DFT results

Formula  Case  Functional  Remark  Result
isolated neutral S–Mo atom pair  lowest electronic state found, spin-unrestricted  scalar-relativistic r2SCAN  -  net number of unpaired spins (0.5 Å apart) 0.00; net number of unpaired spins (0.6 Å apart) 2; net number of unpaired spins (0.7 Å apart) 2; net number of unpaired spins (0.8 Å apart) 2; net number of unpaired spins (0.9 Å apart) 2; net number of unpaired spins (1 Å apart) 0.00
isolated neutral He–Y atom pair  lowest electronic state found, spin-unrestricted  scalar-relativistic Hartree-Fock  unlike r2SCAN's  net number of unpaired spins (0.15 Å apart) 5; net number of unpaired spins (0.3 Å apart) 5; net number of unpaired spins (0.8 Å apart) 1; net number of unpaired spins (0.9 Å apart) 1
an isolated pair of neutral Ta and W atoms  lowest electronic state found, spin-unrestricted  scalar-relativistic PBE0  unlike r2SCAN's  net number of unpaired spins (0.45 Å apart) 3; net number of unpaired spins (0.5 Å apart) 3
isolated neutral Cu–Lu atom pair  lowest electronic state found, spin-unrestricted  scalar-relativistic r2SCAN  -  net number of unpaired spins (0.8 Å apart) 2; net number of unpaired spins (0.9 Å apart) 2; net number of unpaired spins (1 Å apart) 2; net number of unpaired spins (1.1 Å apart) 2; net number of unpaired spins (1.2 Å apart) 2; net number of unpaired spins (1.3 Å apart) 2
an isolated pair of neutral Mn and Co atoms  lowest electronic state found, spin-unrestricted  scalar-relativistic PBE0  unlike r2SCAN's  net number of unpaired spins (2 Å apart) 8
isolated neutral Se–Y atom pair  lowest electronic state found, spin-unrestricted  scalar-relativistic MP2  unlike r2SCAN's  net number of unpaired spins (1.4 Å apart) 1; net number of unpaired spins (1.5 Å apart) 1
an isolated pair of neutral Ar and Sr atoms  lowest electronic state found, spin-unrestricted  scalar-relativistic PBE0  unlike r2SCAN's  net number of unpaired spins (1.1 Å apart) 2
isolated neutral Ne–Rh atom pair  lowest electronic state found, spin-unrestricted  scalar-relativistic LDA  unlike r2SCAN's  net number of unpaired spins (2 Å apart) 1; net number of unpaired spins (2.2 Å apart) 1; net number of unpaired spins (2.4 Å apart) 1; net number of unpaired spins (2.6 Å apart) 1; net number of unpaired spins (2.8 Å apart) 1
isolated neutral He–B atom pair  lowest electronic state found, spin-unrestricted  scalar-relativistic CCSD(T)  unlike r2SCAN's  net number of unpaired spins (0.3 Å apart) 1; net number of unpaired spins (0.35 Å apart) 1; net number of unpaired spins (0.4 Å apart) 1; net number of unpaired spins (0.8 Å apart) 1; net number of unpaired spins (0.9 Å apart) 1
an isolated pair of neutral N and Fe atoms  lowest electronic state found, spin-unrestricted  scalar-relativistic r2SCAN  -  net number of unpaired spins (0.9 Å apart) 1; net number of unpaired spins (1 Å apart) 1; net number of unpaired spins (1.1 Å apart) 1; net number of unpaired spins (1.2 Å apart) 1; net number of unpaired spins (1.3 Å apart) 3; net number of unpaired spins (1.4 Å apart) 3
an isolated pair of neutral Br and Sr atoms  lowest electronic state found, spin-unrestricted  scalar-relativistic ωB97M-V  unlike r2SCAN's  net number of unpaired spins (1.3 Å apart) 1
isolated neutral Y–Hg atom pair  lowest electronic state found, spin-unrestricted  scalar-relativistic r2SCAN  -  net number of unpaired spins (0.35 Å apart) 1; net number of unpaired spins (0.4 Å apart) 3; net number of unpaired spins (0.45 Å apart) 5; net number of unpaired spins (0.5 Å apart) 5; net number of unpaired spins (0.6 Å apart) 5; net number of unpaired spins (0.7 Å apart) 3
isolated neutral Ga–Os atom pair  lowest electronic state found, spin-unrestricted  scalar-relativistic CCSD(T)  unlike r2SCAN's  net number of unpaired spins (1.5 Å apart) 1
isolated neutral Al–Pt atom pair  lowest electronic state found, spin-unrestricted  scalar-relativistic CCSD(T)  unlike r2SCAN's  net number of unpaired spins (1 Å apart) 1
isolated neutral Ca–Sr atom pair  lowest electronic state found, spin-unrestricted  scalar-relativistic CCSD(T)  unlike r2SCAN's  net number of unpaired spins (0.9 Å apart) 2; net number of unpaired spins (1.2 Å apart) 2; net number of unpaired spins (2.6 Å apart) 0.00; net number of unpaired spins (2.8 Å apart) 0.00
an isolated pair of neutral Ru and Ir atoms  lowest electronic state found, spin-unrestricted  scalar-relativistic ωB97M-V  unlike r2SCAN's  net number of unpaired spins (0.9 Å apart) 5
an isolated pair of neutral Pd and Pt atoms  lowest electronic state found, spin-unrestricted  scalar-relativistic r2SCAN  spin-contaminated, so the true ground state's may differ  net number of unpaired spins (0.45 Å apart) 0.00; net number of unpaired spins (0.5 Å apart) 0.00; net number of unpaired spins (0.6 Å apart) 0.00; net number of unpaired spins (0.7 Å apart) 0.00
isolated neutral Se–Mo atom pair  lowest electronic state found, spin-unrestricted  scalar-relativistic r2SCAN  spin-contaminated, so the true ground state's may differ  net number of unpaired spins (0.3 Å apart) 0.00; net number of unpaired spins (1.2 Å apart) 0.00; net number of unpaired spins (1.4 Å apart) 0.00; net number of unpaired spins (1.5 Å apart) 0.00; net number of unpaired spins (1.6 Å apart) 0.00
isolated neutral S–Ru atom pair  lowest electronic state found, spin-unrestricted  scalar-relativistic r2SCAN  -  net number of unpaired spins (0.25 Å apart) 2; net number of unpaired spins (0.35 Å apart) 2; net number of unpaired spins (0.4 Å apart) 2; net number of unpaired spins (0.45 Å apart) 2; net number of unpaired spins (0.5 Å apart) 2; net number of unpaired spins (0.6 Å apart) 0.00
isolated neutral Pt–Pb atom pair  lowest electronic state found, spin-unrestricted  scalar-relativistic PBE0  unlike r2SCAN's  net number of unpaired spins (0.5 Å apart) 2; net number of unpaired spins (1.5 Å apart) 0.00
isolated neutral Mg–W atom pair  lowest electronic state found, spin-unrestricted  scalar-relativistic CCSD(T)  unlike r2SCAN's  net number of unpaired spins (1.1 Å apart) 4
isolated neutral Nb–Tc atom pair  lowest electronic state found, spin-unrestricted  scalar-relativistic CCSD(T)  unlike r2SCAN's  net number of unpaired spins (0.45 Å apart) 0.00; net number of unpaired spins (0.5 Å apart) 0.00; net number of unpaired spins (0.6 Å apart) 0.00; net number of unpaired spins (0.7 Å apart) 0.00
isolated neutral K–Mo atom pair  lowest electronic state found, spin-unrestricted  scalar-relativistic r2SCAN  spin-contaminated, so the true ground state's may differ  net number of unpaired spins (2.6 Å apart) 5; net number of unpaired spins (2.8 Å apart) 5; net number of unpaired spins (3 Å apart) 5
an isolated pair of neutral Cu and I atoms  lowest electronic state found, spin-unrestricted  scalar-relativistic MP2  unlike r2SCAN's  net number of unpaired spins (0.6 Å apart) 0.00
isolated neutral He–Hf atom pair  lowest electronic state found, spin-unrestricted  scalar-relativistic CCSD(T)  unlike r2SCAN's  net number of unpaired spins (0.1 Å apart) 4; net number of unpaired spins (0.125 Å apart) 4; net number of unpaired spins (0.15 Å apart) 4; net number of unpaired spins (0.2 Å apart) 4; net number of unpaired spins (0.4 Å apart) 2
isolated neutral Ca–W atom pair  lowest electronic state found, spin-unrestricted  scalar-relativistic LDA  unlike r2SCAN's  net number of unpaired spins (1.4 Å apart) 2; net number of unpaired spins (1.5 Å apart) 2; net number of unpaired spins (1.6 Å apart) 2; net number of unpaired spins (1.8 Å apart) 2; net number of unpaired spins (2.4 Å apart) 4
isolated neutral Br–Nb atom pair  lowest electronic state found, spin-unrestricted  scalar-relativistic r2SCAN  -  net number of unpaired spins (2 Å apart) 4; net number of unpaired spins (2.2 Å apart) 4
isolated neutral Cs–La atom pair  lowest electronic state found, spin-unrestricted  scalar-relativistic PBE0  unlike r2SCAN's  net number of unpaired spins (1.8 Å apart) 2; net number of unpaired spins (2.8 Å apart) 2; net number of unpaired spins (3 Å apart) 2
isolated neutral Br–Ta atom pair  lowest electronic state found, spin-unrestricted  scalar-relativistic Hartree-Fock  unlike r2SCAN's  net number of unpaired spins (1.6 Å apart) 2; net number of unpaired spins (1.8 Å apart) 4
isolated neutral Mg–S atom pair  lowest electronic state found, spin-unrestricted  scalar-relativistic CCSD(T)  unlike r2SCAN's  net number of unpaired spins (0.125 Å apart) 2; net number of unpaired spins (0.15 Å apart) 2; net number of unpaired spins (0.3 Å apart) 2
isolated neutral Li–Cd atom pair  lowest electronic state found, spin-unrestricted  scalar-relativistic Hartree-Fock  unlike r2SCAN's  net number of unpaired spins (0.25 Å apart) 3; net number of unpaired spins (0.5 Å apart) 3; net number of unpaired spins (0.6 Å apart) 3; net number of unpaired spins (0.7 Å apart) 3; net number of unpaired spins (0.8 Å apart) 3
an isolated pair of neutral Mn and Cu atoms  lowest electronic state found, spin-unrestricted  scalar-relativistic r2SCAN  -  net number of unpaired spins (1.3 Å apart) 4; net number of unpaired spins (1.4 Å apart) 6; net number of unpaired spins (1.5 Å apart) 6; net number of unpaired spins (1.6 Å apart) 6; net number of unpaired spins (1.8 Å apart) 6; net number of unpaired spins (2 Å apart) 6